Calculated properties

| Compound | Case | Functional | Remark | Result |
|---|---|---|---|---|
| gaseous MnO2Cl | name: chlorodioxomanganese | ωB97M-V//ωB97X-D3(BJ) | a ground state's spin is unsure; spin-contaminated | cation relaxation energy (E_relaxed − E_neutral geometry) -0.16 eV |
| bare Ru(0001) | reaction HfCp(NMe2)3 → Hf(C5H5)(NMe2)2* + NMe2* (HfCp(NMe2)3 = (cyclopentadienyl)tris(dimethylamido)hafnium) at a full inhibitor layer of CF3COOH (bound by CF3COOH → C2O2F3* + ½ H2; 6.3 per nm²), less one molecule per cell,, 1.57 nm² cell | optB88-vdW//r²SCAN+rVV10 | not checked against measurements; an unconfirmed saddle; the adsorbed precursor is ionized, so this holds only at about one per cell; the inhibitors move aside, over an unknown barrier | ΔE‡ (from the adsorbed state) 2.10 eV |
| Hf(OtBu)4 adsorbed on 4H-SiC(0001), with one OH on each top Si atom | not dissociated, surface concentration 0.56E14 cm-2 | HSE06-D3//r²SCAN+rVV10 | not checked against measurements; an idealized termination | adsorption energy (negative if bound) -0.88 eV |
| gas-phase reaction SeMe(NHMe) → SeMe + NHMe | - | a collision-limit estimate on r²SCAN-D4//PBE0-D3(BJ) | not checked against measurements | log10(k∞,max/s⁻¹) at 200 °C -3.8; log10(k∞,max/s⁻¹) at 300 °C 0.0; log10(k∞,max/s⁻¹) at 400 °C 2.7 |
| one adsorbed Cu atom at an A-type step (square microfacet) of Cu(111) with an alternating Cu–Ag step edge | - | transition-state theory on RPBE with r²SCAN+rVV10's prefactor | the same calculation in r2SCAN+rVV10 missed its lab check on barriers; the added element's arrangement is assumed; only a scale, as the barrier is under 3 kT | terrace site-to-site jump frequency per path at 25 °C 2.1e+11 s⁻¹; terrace site-to-site jump frequency per path at 100 °C 3.3e+11 s⁻¹; terrace site-to-site jump frequency per path at 250 °C 5.5e+11 s⁻¹; terrace site-to-site jump frequency per path at 400 °C 7.3e+11 s⁻¹ |
| (0001) LaF3 | reaction LaBr* + F* + SiBr4(g) → LaBr2* + SiFBr3(g) at a top La atom (originally bonded to 9 F), lateral cell area of 1.33 nm² | r²SCAN+rVV10 | not checked against measurements | ΔE of ligand uptake -0.76 eV |
| reactant complex (RC) for the abstraction RhCl(PF3)2(g) + SiCl3(g) → Rh(PF3)2(g) + SiCl4(g) | multiplicity: doublet | ωB97M-V//ωB97X-D3(BJ) | not checked against measurements | enthalpy at 298 K with respect to the infinitely separated reactants -195.0 kJ mol⁻¹ |
| SiCl2* dissociation to SiCl* and Cl* on C54-phase TiSi2(131) with mixed Si/Ti termination (indexed with a < b < c) | - | harmonic transition-state theory on rev-vdW-DF2 | this method missed its lab check on barriers | log10 of the rate constant of the forward reaction in s⁻¹ at 200 °C 12.2; log10 of the rate constant of the forward reaction in s⁻¹ at 300 °C 12.3; log10 of the rate constant of the forward reaction in s⁻¹ at 400 °C 12.3; log10 k_b (s⁻¹ per site, unit coverages) at 300 °C 9.7; log10 of the reactive uptake coefficient per gas-surface collision at T = 300 °C 0.0 |
| HfO2 (monoclinic, (010) orientation) between TiN(001) electrode layers | Hf atom (bonded to 6 O at 1.98 to 2.40 Å and 1 N at 2.51 Å; 3.7 Å from the defect's centre; 2.7 Å into the monoclinic HfO2(010) from the electrode's outer plane) at Ti on Hf's site (3.3 Å into the monoclinic HfO2(010) from the electrode's outer plane) in a stack | PBEsol ΔSCF on r²SCAN geometries | atoms' shifts narrowly missed their lab check; one small model of the interface; the stack has a lower, rebuilt form; includes a wider rearrangement of the stack; without the defect, a final state screened by an electron from the metal, up to 1 eV under the poorly screened one; a final state screened by an electron from the metal, up to 1 eV under the poorly screened one; the frozen core made Hf's shifts 21% too large in test molecules | Hf 4f core-level shift relative to the same atom in the defect-free structure 0.49 eV; initial-state part of the defect-induced Hf 4f BE shift (same atom, with vs. without the defect) 0.43 eV; Hf 4f ΔBE, final-state part (with defect minus without, same atom) 0.06 eV |
| gas-phase dissociation InBr3(py)⁻ → InBr3⁻ + pyridine | py: pyridine | ωB97M-V//ωB97X-D3(BJ) | not checked against measurements | dissociation energy (T = 0 K) 0.24 eV |
| reaction Ta(CH3O)* → Ta* + CH3O* on N-terminated ε-TaN(10-11) | - | harmonic transition-state theory on rev-vdW-DF2 | this method missed its lab check on barriers | log10 of the rate constant of the forward reaction in s⁻¹ at 200 °C -1.1; log10 of the rate constant of the forward reaction in s⁻¹ at 300 °C 1.1; log10 of the rate constant of the forward reaction in s⁻¹ at 400 °C 2.7; log10 k_b (s⁻¹ per site, unit coverages) at 300 °C 6.7 |
| gaseous WF4Cl2⁺ | doublet, cation of: dichlorotetrafluorotungsten | ωB97X-D3(BJ) | - | per-atom Cl Hirshfeld spin population 0.51 |
| gaseous W(CO)3(N2)⁻ | doublet, anion of: tricarbonyl(dinitrogen)tungsten | ωB97X-D3(BJ) | - | widest C–W–N angle 147 degrees |
| gaseous FeCpEt(CO) | name: carbonyl(cyclopentadienyl)(ethyl)iron | ωB97X-D3(BJ) | a ground state's spin is unsure | net atomic charge of iron in the Hirshfeld scheme 0.04 e; sum of Hirshfeld atomic charges over the C5H5 ligand 0.03 e; total Hirshfeld charge of the C₂H₅ ligand -0.03 e; net Hirshfeld charge on coordinated CO -0.04 e |
| the reaction CH2OH* → CH2* + OH* on Mo(111) | - | r²SCAN+rVV10//rev-vdW-DF2 | not checked against measurements | ΔE_rxn (species adsorbed separately) -1.36 eV |
| a free-standing (100) film of 6 cation layers cut from antipolar orthorhombic (Pbca) Hf0.5Zr0.5O2 | indexed on a 10.0 × 5.2 × 5.1 Å cell, Hf and Zr in alternate planes, with 4 H2O taken up on each face per 27 Å² cell | HSE06 on r²SCAN+rVV10 geometries | not checked against measurements | E_rel w.r.t. monoclinic P21/c bulk and H2O(g) at 0 K -122.8 meV per cation; ΔE_bulk of the parent phase relative to the m-phase (P21/c) 55.4 meV per cation |